First-principles data

r2SCAN+rVV10 predicts that layered hexagonal (held flat) Al0.75Sc0.25N with Ge on 6.25% of the cation sites and compensating vacancies on 2.08% of the cation sites (stress-free, one quasi-random Al32Sc12Ge3N48 cell) has an average Bader charge of Al of 2.51 e, an average Bader charge of Sc of 1.89 e, an average Bader charge of Ge of 2.11 e and an average Bader charge of N of -2.28 e.